{"compound": "tetragonal ruthenia (RuO2)", "space_group": "P4_2/mnm", "system": "argon trapped by the ruthenium vacancy, Ar adjacent to 6 O", "method": "r²SCAN", "remark": "run without spin, though r2SCAN would give the crystal moments", "QTAIM atomic charge q(Ar) [e]": 0.19, "Bader atomic volume of argon [Å3]": 15.9}
{"compound": "HCHO* dissociation to HCO* + H* on F/Rh(111) with 11.9 F atoms/nm²", "system": "1.01 nm² surface supercell", "method": "RPBE//rev-vdW-DF2", "remark": "the barrier may be too high, as the path starts above the reactants' lowest state; any barrier to entering the layer is left out; only an estimate, as no saddle converged", "ETS − E(gas-phase reactant) [eV]": 1.26}
{"compound": "Fe/TiC(100) (single adatom, bare surface)", "method": "rev-vdW-DF2", "remark": "the same calculation in r2SCAN+rVV10 missed its lab check on metal adatoms", "adatom adsorption energy E_ads (gas-phase atom as zero, negative if bound) [eV]": -3.310}
{"compound": "hydroxylated anatase-phase TiO2 (001), terminal OH site density 4.7 per nm²", "system": "reaction O-H* + AlCl3 → O-AlCl2* + HCl (first ligand exchange), surface cell area 1.28 nm²", "method": "RPBE//r2SCAN+rVV10", "remark": "r2SCAN+rVV10 missed its lab check on barriers", "forward barrier, highest climb from a minimum to a saddle point [eV]": 1.26, "ΔETS with reactants at infinite separation as reference [eV]": -0.03, "activation energy of the reverse step, largest rise from a minimum to a saddle [eV]": 0.81}
{"compound": "reactant adduct in the vapor-phase protolysis step Ta(CH3O)3(OH)2 + H2O → Ta(CH3O)2(OH)3 + CH3OH", "system": "2S+1 = 1", "method": "r2SCAN-D4//ωB97X-D3(BJ)", "remark": "not checked against measurements", "enthalpy relative to the separated reactants at 298 K [kJ/mol]": -45.3}
{"compound": "HF-adsorbed β-Si3N4(0001) (rearranged, initially clean, 9.3 molecules/nm²)", "system": "surface unit cell of 1.50 nm²", "method": "r2SCAN+rVV10", "remark": "a rebuilt layer, which a real surface needn't reach; from a provisional projection", "average Si-N back-bond ICOHP before surface modification (bonds that stay intact, surface Si that receives 1 added F) [eV]": -8.33, "bond-averaged ICOHP for intact back bonds from surface Si with 1 added F to neighboring N, after modification [eV]": -8.44}
{"compound": "amorphous Ga-Zn oxide (Ga:Zn = 1:5)", "system": "O atom (bonded to 1 Ga and 3 Zn; 2.81 Å from the defect) at an O vacancy holding two H (charge 0; as two H on metals; the missing O was bonded to 4 Zn; nearest metals Zn at 2.0 Å, Zn at 2.1 Å, Zn at 2.4 Å, Zn at 2.8 Å and Zn at 2.9 Å)", "method": "HSE06 on r2SCAN geometries", "remark": "such values missed their lab check; a learned potential made the glass; includes a lasting rearrangement of the glass", "NQCC C_Q for ¹⁷O [MHz]": 4.16}
{"compound": "Zn_4 on monolayer h-BN", "system": "no reaction with the surface", "method": "RPA@PBEsol//r2SCAN+rVV10", "remark": "not checked against measurements; its convergence wasn't tested", "E(heaped or upright) − E(flat-lying) [eV]": -0.35}
{"compound": "zincblende zinc monosulfide", "space_group": "F-43m", "system": "(Ag_Zn–V_S) defect complex, charge +1, atom: Ag with 3 S at 2.42 Å, part of the defect", "method": "r2SCAN ΔSCF", "remark": "such values missed their lab check, which had only other elements", "Ag 3d core-level shift with respect to Ag_Zn in the -1 charge state [eV]": 1.31, "Ag 3d BE shift due to initial-state effects, relative to the Ag-on-Zn defect at q = -1 [eV]": 1.19, "final-state component of the Ag 3d CLS (vs. Ag_Zn with q = -1) [eV]": 0.12}
{"compound": "reaction Si3H8* → SiH3SiH2SiH2* + H* on Si-terminated PtSi(011) (axes b < a < c) precovered with 6.3 Cl per nm²", "system": "1.58 nm² surface supercell", "method": "harmonic transition-state theory on RPBE//rev-vdW-DF2", "remark": "the surface itself rearranges", "log10 of the reverse rate coefficient in s⁻¹ per surface site at 300 °C, for unit coverages of the reacting species": 6.6, "log10 of the reactive sticking probability at 300 °C, assuming no blocking by the layer": -24.1}
{"compound": "C", "space_group": "Fd-3m", "system": "Pt on C's site, net spin 3 μB at charge -1 and 2 μB at charge -2", "method": "DD-r2SCAN", "ΔQ in the one-dimensional configuration coordinate diagram (-1/-2) [amu^½ Å]": 1.46, "maximum ionic displacement between the -1 and -2 charge states [Å]": 0.10}
{"compound": "bare Ru(0001)", "system": "reacted WCl6 (split into Cl4W (on Ru) and 2 × Cl (on Ru)), coverage 0.99 per nm²", "method": "r2SCAN on r2SCAN+rVV10 geometries", "remark": "other products may be lower", "work function of the adsorbate-covered surface [eV]": 5.13}
{"compound": "Cl-covered GaN(0001) having three Cl atoms for each four uppermost Ga", "system": "ligand transfer Cl* + HCOOH → HCOO* + HCl, which hands HCOO to a top Ga atom (originally bonded to 3 N and 2 Cl), surface unit cell of 1.05 nm²", "method": "transition-state theory on RPBE//r2SCAN+rVV10", "remark": "r2SCAN+rVV10 missed its lab check on barriers; a higher saddle may lie on the way; the polar slab has an unscreened field", "common logarithm of the reaction frequency per free site in s⁻¹ at 150 °C, gas supplied at 1 Torr": -19.0, "common logarithm of the reaction frequency per free site in s⁻¹ at 250 °C, gas supplied at 1 Torr": -15.3, "common logarithm of the reaction frequency per free site in s⁻¹ at 350 °C, gas supplied at 1 Torr": -12.8}
{"compound": "the second transition state in the aqueous cleavage of the Si-N bond of Si(OSiH3)(NH2)2-NHSiH3 (a cluster model of silicon oxynitride) by HF2⁻ with NH4⁺", "system": "3 further explicit waters, etchant at 1 mol/L, its parts already together, associative path; at this point: 2 H transfers", "method": "ωB97M-V/SMD//B3LYP-D4", "Wiberg index of the scissile Si–N bond to the leaving group": 0.80, "IAO charge on the central Si atom [e]": 1.82, "net atomic charge of the leaving N from IAO population analysis [e]": -1.17}
{"compound": "MoSi2 deposited by thermal ALD (MoCl4 pulse, then SiH3Cl pulse) on Mo/Si-terminated tetragonal MoSi2(110)", "system": "doses: 10 Pa for 2 s then 100 Pa for 10 s, with 5 s purges", "method": "a mean-field microkinetic model on rev-vdW-DF2 (worse than guessing on published processes)", "remark": "this model missed its lab check; some by-products' volatility is assumed; rests on which adsorbates are assumed to crowd each other; the precursor may go on decomposing, so the real window may end far lower; a dose's limit may be the assumed depth at some temperatures", "bottom of the ALD process temperature window, scan of 50–400 °C [°C]": 225, "maximum deposition temperature within the ALD window, scanned from 50 to 400 °C [°C]": 400}
{"compound": "(101) surface of α-cristobalite SiO2 with a single-silanol density of 4.9 nm⁻²", "system": "W atom (in a molecule with no bond to the surface; bonded to 4 N) of intact adsorbed W(NtBu)2(NMe2)2, adsorption density 0.61 nm⁻²", "method": "r2SCAN on r2SCAN+rVV10 geometries", "Bader charge on W in the ground state [e]": 2.41, "Bader charge on core-ionised W, counting the hole's positive charge [e]": 2.13, "number of electrons gained by the adsorbate on core-hole formation from Bader analysis, which overestimates the charge transfer": 0.07}
{"compound": "amorphous In2O3", "system": "In atom (bonded to 6 O; 2.03 Å from the defect) at an O vacancy (charge +2; the missing O was bonded to 3 In; nearest metals In at 2.0 Å, In at 2.1 Å, In at 2.2 Å, In at 3.4 Å and In at 3.6 Å)", "method": "LAK on r2SCAN geometries", "remark": "such values missed their lab check, which had only other elements; a learned potential made the glass", "¹¹⁵In NQCC (C_Q) [MHz]": 141}
{"compound": "amorphous In-Ga-Zn oxide (In:Ga:Zn = 1:2:1)", "system": "O atom (bonded to 1 In and 2 Ga; 3.15 Å from the defect) at an O vacancy holding one H (charge +1; as H on metal; the missing O was bonded to 1 In, 1 Ga and 1 Zn; nearest metals Zn at 2.0 Å, Ga at 2.0 Å, In at 2.9 Å, Ga at 3.1 Å and Ga at 3.2 Å)", "method": "r²SCAN", "remark": "not checked against measurements; a learned potential made the glass; without the cell's charged background, about 0.2 eV higher per unit of positive charge; with the core hole its sign may differ", "O 1s binding energy shift without final-state effects, relative to the O average in the defect-free film [eV]": 0.78, "initial-state chemical shift of the O 1s XPS binding energy from the same atom's defect-free value [eV]": 0.17}
{"compound": "RuAl(110) with 1.0 F per nm² on its terrace", "system": "etch step *RuF2 + *F → RuF3(g) (the Ru is an adatom, and takes F from the terrace), 1.00 nm² cell", "method": "rev-vdW-DF2//r2SCAN+rVV10", "remark": "not checked against measurements; a structure isn't fully relaxed; its electronic state is in doubt; r2SCAN+rVV10's magnetism here may be an artefact; the open-shell product is less sure", "overall reaction energy to the desorbed products [eV]": 5.43, "product desorption energy [eV]": 4.62, "desorption energy of the gas-phase product from its most stable adsorbed configuration found [eV]": 5.32}
{"compound": "pristine p(2×2)-reconstructed Si(100) with buckled dimers", "system": "surface Si atom (bonded to 3 Si, and to N of the adsorbate; 0.3 Å below the adsorbate-free surface's top heavy atom) beside intact adsorbed SiH2(NHtBu)2, adsorption density 0.42 nm⁻²", "method": "r2SCAN+rVV10", "remark": "at best metastable, as a reacted form is lower", "shortest Si–Si bond length [Å]": 2.39, "largest bond length d(Si–Si) [Å]": 2.42, "bond length between surface Si and adsorbate N [Å]": 1.96}
{"compound": "antipolar orthorhombic (Pbca) Hf0.5Zr0.5O2 co-doped with 6.25 cat.% Sc and 3.12 cat.% W", "system": "cell and ions relaxed to zero stress, single Zr15Hf14Sc2WO64 SQS cell", "method": "r2SCAN+rVV10", "effective CN of Sc": 6.8, "mean interatomic distance from Sc to its bonded neighbors [Å]": 2.165, "effective CN of Hf": 6.8, "mean interatomic distance from Hf to its bonded neighbors [Å]": 2.133, "effective CN of Zr": 6.8, "mean interatomic distance from Zr to its bonded neighbors [Å]": 2.145}
{"compound": "monoclinic hafnium(IV) oxide", "space_group": "P2_1/c", "system": "(C_O–Y_Hf) defect complex, ground-state structure at each charge state q", "method": "DD-r2SCAN", "remark": "the supercell may bias an open shell's anisotropy; not checked against measurements", "lowest principal value of the force dipole tensor at defect charge q = 0 (positive when it dilates the crystal) [eV]": 6.5, "median of the three elastic dipole tensor eigenvalues for the defect with charge 0 (positive when the crystal tends to expand) [eV]": 13.8, "P1 in the 0 charge state (elastic dipole principal values ordered P1 ≥ P2 ≥ P3, positive for dilatation of the crystal) [eV]": 21.7}
{"compound": "a bilayer of GaSe-type Ga2SSe (Se-Ga-Ga-S from the bottom) on ZrS2 in AbC BccB stacking", "system": "sites lettered from the bottom, anions in capitals, strained to a common lattice", "method": "optB86b-vdW", "remark": "not checked against measurements", "calculated VBM–CBM gap [eV]": 0.61}
{"compound": "amorphous Ga-Zn oxide (Ga:Zn = 5:1)", "system": "Ga atom (with a share of the trapped electrons; neighbours O at 1.84, 1.84 and 1.87 Å; nearest metal Ga at 2.40 Å; 1.68 Å from the defect) at an O vacancy (charge 0; the missing O was bonded to 2 Ga and 1 Zn; nearest metals Ga at 1.6 Å, Ga at 1.7 Å, Zn at 2.6 Å, Ga at 3.0 Å and Ga at 3.3 Å)", "method": "r²SCAN", "remark": "not checked against measurements; a learned potential made the glass; with the core hole its sign may differ", "Ga 1s binding energy shift without final-state effects, relative to the Ga average in the defect-free film [eV]": -0.28, "initial-state chemical shift of the Ga 1s XPS binding energy from the same atom's defect-free value [eV]": 0.06}
{"compound": "monoclinic zirconium(IV) oxide", "system": "(Sc_Zr–Sc_Zr) defect complex, charge -1, spin 1/2, about C1 symmetry, nucleus: Sc with 7 O at 2.06 to 2.35 Å, part of the defect, 2.19 Å from the atom with the most spin", "method": "HSE", "remark": "transition-metal guests' couplings missed their lab check; this charge is never the stable one", "isotropic ⁴⁵Sc hyperfine coupling constant A_iso [MHz]": -13.2, "⁴⁵Sc dipolar hyperfine coupling constant T (A∥ = a_iso + 2T) [MHz]": -0.23}
{"compound": "AlN(10-10) surface with each top-layer Al capped by one OH and each top-layer N by one H", "system": "band of the bend of OH bonded to Al (mixed with the Al-O stretch of OH bonded to Al; one mode per cell) at the reacting site after the step O-H* + Hf(NMe2)4 → O-Hf(NMe2)3* + HNMe2, 0.9 nm² supercell", "method": "rev-vdW-DF2", "remark": "not checked against measurements; the product may have lower forms", "infrared intensity per cell for polarization perpendicular to the surface [km/mol]": 18}
{"compound": "gaseous NbF", "system": "name: niobium monofluoride", "method": "binary-encounter-Bethe (BEB) theory on G0W0 levels//ωB97X-D3(BJ)", "remark": "not checked against measurements", "ionization rate constant Kiz for Maxwellian electrons at Te = 2 eV [m³/s]": 1.1e-15, "ionization rate constant Kiz for Maxwellian electrons at Te = 3 eV [m³/s]": 5.4e-15, "ionization rate constant Kiz for Maxwellian electrons at Te = 5 eV [m³/s]": 2.2e-14, "ionization rate constant Kiz for Maxwellian electrons at Te = 10 eV [m³/s]": 7.7e-14}
{"compound": "bare W(110)", "system": "one impact of a neutral 50 eV Ar atom, incident along the normal, on a line that passes 1.57 Å from W at the top and 1.69 Å from W at the top, slab at 0 K, depths below the host's highest atom, negative above it", "method": "r2SCAN molecular dynamics", "remark": "one trajectory, not a mean", "E_kin of the projectile at 28.2 fs [eV]": 20.63, "E_kin of the projectile at 34.9 fs [eV]": 15.54, "E_kin of the projectile at 39.4 fs [eV]": 1.51, "E_kin of the projectile at 49.1 fs [eV]": 8.86, "E_kin of the projectile at 67.7 fs [eV]": 11.98, "E_kin of the projectile at 92.3 fs [eV]": 13.45}
{"compound": "the reaction Mo(CH2CHCH2)4* → Mo(CH2CHCH2)3* + CH2CHCH2* on Mo(110) precovered with 2.9 CH2CHCH2 per nm²", "system": "1.75 nm² cell", "method": "harmonic transition-state theory on optB88-vdW//rev-vdW-DF2", "remark": "the same calculation in rev-vdW-DF2 missed its lab check on clean surfaces' barriers; the layer rearranges into a higher form than its reference, and a lower one may exist; the search may have missed a lower arrangement of the layer; no saddle, and the path may rise further; may be too fast, as any rise to the separated fragments isn't counted", "log10 of the forward rate constant in s⁻¹ at 200 °C": 9.7, "log10 of the forward rate constant in s⁻¹ at 300 °C": 10.3, "log10 of the forward rate constant in s⁻¹ at 400 °C": 10.7}
{"compound": "Al(C2H5)3* dissociation to Al(C2H5)2* and C2H5* on Al-precovered, Al-terminated Al3Ta(110) (17.2 added atoms/nm²)", "system": "1.4 nm² surface supercell", "method": "harmonic transition-state theory on optB88-vdW//rev-vdW-DF2", "remark": "the same calculation in rev-vdW-DF2 missed its lab check on clean surfaces' barriers; the surface itself rearranges; may be too fast, as any rise to the separated fragments isn't counted", "log10 of the forward rate constant in s⁻¹ at 200 °C": 10.6, "log10 of the forward rate constant in s⁻¹ at 300 °C": 10.9, "log10 of the forward rate constant in s⁻¹ at 400 °C": 11.1, "log10 of the reactive sticking coefficient at 300 °C": 0.0}
{"compound": "w-indium mononitride", "system": "Bi_In", "method": "HSE", "remark": "this charge state isn't settled", "nearest-neighbour distance dNN of Bi (neighbour: N), charge +2 [Å]": 2.12, "Bi off-site displacement, q = +2 [Å]": 0.01}
{"compound": "aqueous species VO(H3SiO4)2(H2O)3⁺", "system": "distorted octahedral, singlet, ligand bound by 2 O, protonated at O ×6; ligand, in any protonation state: silicate", "method": "B3LYP-D4/C-PCM with no outer waters", "harmonic wavenumber of the highest-frequency mode [cm-1]": 3816}